Calculated properties

With r²SCAN+rVV10, we obtain for Mg-doped m-HfO2 (P21/c), 6.25 cat% Mg, with 3.12% compensating O vacancies (clamped to the polar phase's (001) plane at -2% biaxial strain, in its own lowest orientation, one quasi-random Hf30Mg2O62 cell) (remark: not checked against measurements) an average clamped static dielectric constant of 15.9, an out-of-plane static permittivity at fixed strain, long axis along the film normal and twofold axis in plane of 14.3, a one third of the trace of the optical dielectric tensor of 4.47, a smallest eigenvalue of the static εr tensor at zero strain change of 14.0, a median principal value of the static relative permittivity tensor, constant strain of 16.7 and a highest principal static relative permittivity at constant strain of 16.9.
Calculations on monoclinic (P21/c) ZrO2 with Y on 3.12% of the cation sites and H on 1.56% of the anion sites (stress-free, one quasi-random Zr31YO63H cell) with r²SCAN+rVV10 yield an average clamped static dielectric constant of 19.4, a smallest eigenvalue of the static εr tensor at zero strain change of 16.0, a median principal value of the static relative permittivity tensor, constant strain of 20.4 and a highest principal static relative permittivity at constant strain of 21.9.
With HSE06 hybrid DFT, we obtain for Gd-doped m-Hf0.75Zr0.25O2 (P21/c), 6.25 cat% Gd, with 1.56% compensating O vacancies (stress-free, one quasi-random Hf23Zr7Gd2O63 cell) an average clamped static dielectric constant of 17.4, a smallest eigenvalue of the static εr tensor at zero strain change of 15.1, a median principal value of the static relative permittivity tensor, constant strain of 17.9 and a highest principal static relative permittivity at constant strain of 19.4.
With DFT-LDA, we obtain for BaTiO3 (perovskite, 8 f.u. cell, 6 Nd in place of Ba, 6 Al in place of Ti) (one quasi-random cell, stress-free, space group Ama2, pseudocubic axes a ≤ b ≤ c, single domain at 0 K and fixed strain) (remark: the same calculation in r2SCAN+rVV10 missed its lab check) an isotropic average of the static dielectric tensor of 31.6, an εa(0) of 34.0, a static permittivity εb of 30.4 and a static permittivity εc of 30.4.
Calculations on aluminum-doped monoclinic ZrO2 (P21/c) with a dopant cation fraction of 6.25%, compensating oxygen vacancies at a site fraction of 1.56% and the dopants filling neighboring cation planes one by one along the polar phase's c direction (stress-free, Zr30Al2O63 cell) with DFT (PBEsol) yield an average clamped static dielectric constant of 20.5, a smallest eigenvalue of the static εr tensor at zero strain change of 17.3, a median principal value of the static relative permittivity tensor, constant strain of 21.0 and a highest principal static relative permittivity at constant strain of 23.1.
With DFT (PBEsol), we obtain for polar orthorhombic (Pca21) HfO2 with Mg on 3.12% of the cation sites and Nb on 6.25% of the cation sites (stress-free, one quasi-random Hf29Nb2MgO64 cell) an average clamped static dielectric constant of 23.3, a low-frequency dielectric constant along [100], the long axis, at constant strain of 20.8, an εb at fixed strain (static) of 25.9 and an εc at fixed strain (static, polar axis) of 23.2.
Calculations on a rutile TiO2 supercell (16 formula units) with 1 In and 1 V substituting for Ti atoms (lowest arrangement found, stress-free, space group Cm, the ideal rutile cell's axes a ≤ b, single domain at 0 K and fixed strain) with DFT-LDA (remark: the same calculation in r2SCAN+rVV10 missed its lab check; the cell is polar, so this may be a frozen ferroelectric's response; undoped rutile TiO2 comes out much too soft) yield an isotropic average of the static dielectric tensor of 154, an εa(0) of 129, a static permittivity εb of 129 and a static permittivity εc of 205.
With DFT-LDA, we obtain for monoclinic (P21/c) HfO2 with Al on 3.12% and Y on 3.12% of cation sites and compensating vacancies on 1.56% of O sites (stress-free, one quasi-random Hf30AlYO63 cell) an average clamped static dielectric constant of 17.6, a smallest eigenvalue of the static εr tensor at zero strain change of 14.8, a median principal value of the static relative permittivity tensor, constant strain of 18.5 and a highest principal static relative permittivity at constant strain of 19.4.
Calculations on Sn-doped m-ZrO2 (P21/c), 6.25 cat% Sn (clamped to the polar phase's (111) plane at 0% biaxial strain, in its own lowest orientation, one quasi-random Zr30Sn2O64 cell) with r2SCAN meta-GGA (remark: not checked against measurements; the monoclinic phase is strongly distorted) yield an average clamped static dielectric constant of 26.4, a clamped out-of-plane static permittivity, long axis ≈55° and twofold axis ≈55° from the film normal, normal within its acute angle of 22.4, a one third of the trace of the optical dielectric tensor of 4.81, a smallest eigenvalue of the static εr tensor at zero strain change of 16.9, a median principal value of the static relative permittivity tensor, constant strain of 24.8 and a highest principal static relative permittivity at constant strain of 37.6.
Calculations on ZrO2 with the monoclinic P21/c structure and dual cation substitution by Ca (6.25%) and Nb (12.5%) (stress-free, one quasi-random Zr26Nb4Ca2O64 cell) with DFT-LDA yield an average clamped static dielectric constant of 20.6, a smallest eigenvalue of the static εr tensor at zero strain change of 16.6, a median principal value of the static relative permittivity tensor, constant strain of 21.6 and a highest principal static relative permittivity at constant strain of 23.6.
Calculations on ZrO2 with the monoclinic P21/c structure and dual cation substitution by Mg (6.25%) and Ta (12.5%) (stress-free, one quasi-random Zr26Ta4Mg2O64 cell) with HSE06 hybrid DFT yield an average clamped static dielectric constant of 19.9, a smallest eigenvalue of the static εr tensor at zero strain change of 16.7, a median principal value of the static relative permittivity tensor, constant strain of 20.5 and a highest principal static relative permittivity at constant strain of 22.5.
Calculations on Al- and P-codoped o-Hf0.5Zr0.5O2 (Pca2₁), Al at 6.25% and P at 6.25% of the cation sublattice (stress-free, one quasi-random Hf14Zr14Al2P2O64 cell) with DFT-LDA yield an average clamped static dielectric constant of 23.2, a low-frequency dielectric constant along [100], the long axis, at constant strain of 19.6, an εb at fixed strain (static) of 24.1 and an εc at fixed strain (static, polar axis) of 25.9.
Calculations on monoclinic-phase ZrO2 (P21/c) with 1.56% of anion sites occupied by N and 1.56% by H (stress-free, Zr32O62NH cell) with DFT (PBEsol) yield an average clamped static dielectric constant of 20.5, a smallest eigenvalue of the static εr tensor at zero strain change of 17.1, a median principal value of the static relative permittivity tensor, constant strain of 21.4 and a highest principal static relative permittivity at constant strain of 22.9.
Calculations on Al,H-codoped t-HfO2 (P42/nmc) with 3.12% Al on the cation sublattice and 1.56% H on the anion sublattice (stress-free, one quasi-random Hf31AlO63H cell) with DFT (PBEsol) (remark: the same calculation in r2SCAN+rVV10 missed its lab check; the tetragonal cell is distorted, and is tetragonal only on average) yield an average clamped static dielectric constant of 29.4, a smallest eigenvalue of the static εr tensor at zero strain change of 18.7, a median principal value of the static relative permittivity tensor, constant strain of 31.8 and a highest principal static relative permittivity at constant strain of 37.5.
With r²SCAN+rVV10 with PBEsol's Born charges and ε∞, we obtain for anatase TiO2 with 1 Dy for Ti and 1 F for O in 16 formula units (lowest arrangement found, stress-free, space group Pm, the ideal anatase cell's axes a ≤ b, single domain at 0 K and fixed strain) (remark: this method missed its lab check; functionals give different space groups; the cell is polar, so this may be a frozen ferroelectric's response) an isotropic average of the static dielectric tensor of 47.3, an εa(0) of 50.4, a static permittivity εb of 65.2 and a static permittivity εc of 26.4.
With r²SCAN+rVV10, we obtain for Al- and P-codoped o-Hf0.5Zr0.5O2 (Pca2₁), Al at 3.12% and P at 3.12% of the cation sublattice (stress-free, one quasi-random Hf15Zr15AlPO64 cell) an average clamped static dielectric constant of 23.8, a low-frequency dielectric constant along [100], the long axis, at constant strain of 18.9, an εb at fixed strain (static) of 25.4 and an εc at fixed strain (static, polar axis) of 27.0.
With HSE06 hybrid DFT, we obtain for Ca-substituted polar orthorhombic Hf0.5Zr0.5O2 with Ca on 3.12% of cation sites, having compensating vacancies on 1.56% and uncompensated vacancies on 1.56% of its O sites (stress-free, one quasi-random Zr16Hf15CaO62 cell) (remark: not checked against measurements) an average clamped static dielectric constant of 23.5, a one third of the trace of the optical dielectric tensor of 4.66, a low-frequency dielectric constant along [100], the long axis, at constant strain of 20.7, an εb at fixed strain (static) of 24.8 and an εc at fixed strain (static, polar axis) of 25.1.
With r²SCAN+rVV10, we obtain for ZrO2 with the monoclinic P21/c structure and dual cation substitution by Al (3.12%) and V (3.12%) (stress-free, one quasi-random Zr30AlVO64 cell) an average clamped static dielectric constant of 20.6, a smallest eigenvalue of the static εr tensor at zero strain change of 16.7, a median principal value of the static relative permittivity tensor, constant strain of 21.5 and a highest principal static relative permittivity at constant strain of 23.4.
Calculations on Ba-doped m-HfO2 (P21/c), 6.25 cat% Ba, with 3.12% compensating O vacancies (clamped to the polar phase's (001) plane at -2% biaxial strain, in its own lowest orientation, one quasi-random Hf30Ba2O62 cell) with DFT (PBEsol) (remark: not checked against measurements; the monoclinic phase is strongly distorted) yield an average clamped static dielectric constant of 20.5, an out-of-plane static permittivity at fixed strain, long axis along the film normal and twofold axis in plane of 18.0, a one third of the trace of the optical dielectric tensor of 4.92, a smallest eigenvalue of the static εr tensor at zero strain change of 16.7, a median principal value of the static relative permittivity tensor, constant strain of 18.6 and a highest principal static relative permittivity at constant strain of 26.1.
Calculations on HfO2 with the monoclinic P21/c structure and dual cation substitution by Ca (6.25%) and Ta (12.5%) (stress-free, one quasi-random Hf26Ta4Ca2O64 cell) with DFT (PBEsol) yield an average clamped static dielectric constant of 19.1, a smallest eigenvalue of the static εr tensor at zero strain change of 15.5, a median principal value of the static relative permittivity tensor, constant strain of 19.8 and a highest principal static relative permittivity at constant strain of 21.9.
Calculations on perovskite SrZrO3 with 1 La for Sr and 1 N for O in 8 formula units (lowest arrangement found, stress-free, space group Pm, pseudocubic axes a ≤ b ≤ c, single domain at 0 K and fixed strain) with DFT-LDA (remark: the same calculation in r2SCAN+rVV10 missed its lab check; the cell is polar, so this may be a frozen ferroelectric's response) yield an isotropic average of the static dielectric tensor of 35.2, an εa(0) of 34.3, a static permittivity εb of 33.6 and a static permittivity εc of 37.8.
With r²SCAN+rVV10, we obtain for ZrO2 with the monoclinic P21/c structure and dual cation substitution by Sc (12.5%) and Mo (6.25%) (stress-free, one quasi-random Zr26Sc4Mo2O64 cell) an average clamped static dielectric constant of 21.2, a smallest eigenvalue of the static εr tensor at zero strain change of 16.9, a median principal value of the static relative permittivity tensor, constant strain of 22.1 and a highest principal static relative permittivity at constant strain of 24.5.
With r²SCAN+rVV10 with PBEsol's Born charges and ε∞, we obtain for perovskite BaZrO3 with 1 Ba replaced by Zn in a supercell of 8 formula units (stress-free, space group P1, pseudocubic axes a ≤ b ≤ c, single domain at 0 K and fixed strain) (remark: this method missed its lab check; the cell is polar, so this may be a frozen ferroelectric's response) an isotropic average of the static dielectric tensor of 34.3, an εa(0) of 34.6, a static permittivity εb of 34.9 and a static permittivity εc of 33.4.
With DFT-LDA, we obtain for perovskite BaTiO3 with 1 Zn for Ti and 1 O vacancy in 8 formula units (lowest arrangement found, stress-free, space group Cm, pseudocubic axes a ≤ b ≤ c, single domain at 0 K and fixed strain) (remark: the same calculation in r2SCAN+rVV10 missed its lab check; the cell is polar, so this may be a frozen ferroelectric's response) an isotropic average of the static dielectric tensor of 139, an εa(0) of 181, a static permittivity εb of 181 and a static permittivity εc of 57.0.
Calculations on a rutile TiO2 supercell (16 formula units) with 1 Y and 1 V substituting for Ti atoms (lowest arrangement found, stress-free, space group P1, the ideal rutile cell's axes a ≤ b, single domain at 0 K and fixed strain) with r²SCAN+rVV10 with PBEsol's Born charges and ε∞ (remark: this method missed its lab check; the rutile cell can't hold a distortion that may lower it; the cell is polar, so this may be a frozen ferroelectric's response; undoped rutile TiO2 comes out much too soft) yield an isotropic average of the static dielectric tensor of 168, an εa(0) of 130, a static permittivity εb of 134 and a static permittivity εc of 240.
With r2SCAN meta-GGA, we obtain for monoclinic (P21/c) HfO2 with Sr on 3.12% of the cation sites and Mo on 3.12% of the cation sites (stress-free, one quasi-random Hf30SrMoO64 cell) an average clamped static dielectric constant of 18.8, a smallest eigenvalue of the static εr tensor at zero strain change of 15.2, a median principal value of the static relative permittivity tensor, constant strain of 19.7 and a highest principal static relative permittivity at constant strain of 21.5.
Calculations on monoclinic (P21/c) Hf0.5Zr0.5O2 with Sc on 3.12% of the cation sites and F on 1.56% of the anion sites (stress-free, one quasi-random Zr16Hf15ScO63F cell) with HSE06 hybrid DFT yield an average clamped static dielectric constant of 17.9, a smallest eigenvalue of the static εr tensor at zero strain change of 15.2, a median principal value of the static relative permittivity tensor, constant strain of 18.5 and a highest principal static relative permittivity at constant strain of 20.1.
Calculations on CaTiO3 (perovskite, 8 f.u. cell, 2 Nd in place of Ca, 2 Al in place of Ti) (one quasi-random cell, stress-free, space group Pm, pseudocubic axes a ≤ b ≤ c, single domain at 0 K and fixed strain) with DFT (PBEsol) (remark: the same calculation in r2SCAN+rVV10 missed its lab check; the perovskite cell's tilts and polarity may come from its cation order; a very soft mode makes the permittivity uncertain along one axis; functionals disagree over twofold along one direction; the cell is polar, so this may be a frozen ferroelectric's response; r2SCAN+rVV10 overestimates undoped CaTiO3's permittivity) yield an isotropic average of the static dielectric tensor of 162, an εa(0) of 320, a static permittivity εb of 69.3 and a static permittivity εc of 96.6.
With DFT (PBEsol), we obtain for La- and W-codoped o-HfO2 (Pca2₁), La at 6.25% and W at 3.12% of the cation sublattice (stress-free, one quasi-random Hf29La2WO64 cell) an average clamped static dielectric constant of 24.6, a low-frequency dielectric constant along [100], the long axis, at constant strain of 21.5, an εb at fixed strain (static) of 27.6 and an εc at fixed strain (static, polar axis) of 24.6.
With DFT (PBEsol), we obtain for Ruddlesden-Popper Sr4Hf3O10 ((001) film at 0% biaxial strain, space group P21/c, the ideal Ruddlesden-Popper cell's axes a ≤ b, single domain at 0 K and fixed strain) (remark: not checked against measurements; the Ruddlesden-Popper cell can't hold tilts that may lower it) an isotropic average of the static dielectric tensor of 26.3, a total (electronic + ionic) out-of-plane dielectric constant of 20.2, an εa(0) of 29.4, a static permittivity εb of 29.4 and a static permittivity εc of 20.2.
Calculations on Hf0.5Zr0.5O2 with the monoclinic P21/c structure and dual cation substitution by Y (12.5%) and Mo (6.25%) (stress-free, one quasi-random Hf13Zr13Y4Mo2O64 cell) with r2SCAN meta-GGA yield an average clamped static dielectric constant of 20.6, a smallest eigenvalue of the static εr tensor at zero strain change of 16.2, a median principal value of the static relative permittivity tensor, constant strain of 21.8 and a highest principal static relative permittivity at constant strain of 23.9.